Calculated properties

compound	space group	system	functional	remark	result
Hf₃PtSe₈	P-3m1	Pt_Se⁰ defect (site 4 of 4), 48-atom supercell, elemental reference states	SG4	doubtful: it includes the strain energy of another functional's geometry	defect formation energy 1.99 eV
PdAuCu3	C2/c	(001) surface, 4.3 Å film	DFT-PBEsol	-	work function 5.16 eV
SrPtAuAl₅	Imm2	-	MS0	doubtful: it includes the strain energy of another functional's geometry	energy of formation -0.74 eV per atom
ferropseudobrookite (iron dititanate)	-	-	DFT-HSE06	doubtful	computed widest gap near the Fermi level 1.944 eV
gadolinium aluminate perovskite	Pnma	(100) surface plane, film thickness 10.6 Å	DFT-HSE06	-	largest spin moment on one atom 6.939 μB
Nb₂Co₃Sn	P6₃/mmc	(10-10) surface plane, film thickness 12.9 Å	DFT-HSE06	doubtful: it includes the strain energy of another functional's geometry	surface energy 2.47 J/m²
Na2AgCl3	C2/m	-	DFT (LDA)	-	bulk modulus 42 GPa
Ni₆Ge₂Si	P-62m	-	optPBE-vdW	doubtful: it includes the strain energy of another functional's geometry	energy of formation -0.33 eV per atom
CaZn₂Al₂	I4/mmm	(100) surface plane, film thickness 8.2 Å	DFT-PBEsol	-	surface energy 1.18 J/m²
Sc₃O	P6₃/mcm	Cᵢ⁰ defect, supercell size: 24 atoms	DFT (LDA)	-	density of states within about 0.4 eV of the Fermi level 1.068 states/eV per atom
Fe₅Ni₇	C2/m	(100) surface plane, film thickness 5.3 Å	DFT-r2SCAN	-	surface energy 2.53 J/m²
InGa₄P₄As	Imm2	Sn_Ga defect (site 3 of 4), on 1 of 12 sublattice sites	DFT-r2SCAN	-	substitution energy 1.95 eV
Ti6NO	P-31c	-	r2SCAN+D3(BJ)	-	density of states within about 0.4 eV of the Fermi level 0.603 states/eV per atom
MgNiIn	Pnma	(010) surface plane, film thickness 8.6 Å	HSE03	-	computed band gap 0.00 eV
Ta3Sn	P4/mmm	neutral Ta vacancy (site 1 of 2), 32-atom cell, Sn-rich	DFT-HSE06	doubtful: it includes the strain energy of another functional's geometry	defect formation energy 2.57 eV
ZrNb₂Mo₂	Cmcm	(001) surface plane, film thickness 7.0 Å	BEEF-vdW	-	work function 4.75 eV
GdLuO₃	Pnma	(001) surface plane, film thickness 8.4 Å	DFT-HSE06	-	electron affinity 1.96 eV
VGa2O4	Imma	neutral Ga vacancy (4-fold site), 28-atom cell, from the pure elements	DFT-r2SCAN	-	defect formation energy 0.83 eV
Ca₂PtO₄	Pbam	(100) surface plane, film thickness 8.6 Å	DFT-PBEsol	-	surface energy 1.88 J/m²
Ti₅Ge₂Si	Fmmm	Vac_Ti⁰ defect (14-fold site), 32-atom supercell, elemental reference states	DFT-HSE06	doubtful: it includes the strain energy of another functional's geometry	defect formation energy 2.48 eV
Ir4Zn5	I4/mmm	(110) surface, 11.2 Å film	DFT-r2SCAN	-	surface energy 2.38 J/m²
Y₂CoMnO₆	P2₁/c	(010) surface plane, film thickness 8.3 Å	DFT-r2SCAN	-	density of states within about 0.2 eV of the Fermi level 0.249 states/eV per atom; spin polarisation near the Fermi level -47.62 %; largest spin moment on one atom 3.167 μB
Mg₂CuInS₄	I-42m	(100) surface plane, film thickness 14.0 Å	PET-OMat-S (machine-learned potential)	-	surface energy 1.01 J/m²
Sn₂Ge₅Si₅	P-4m2	Cuᵢ⁰ defect, 48-atom supercell, elemental reference states	DFT-r2SCAN	-	defect formation energy 1.63 eV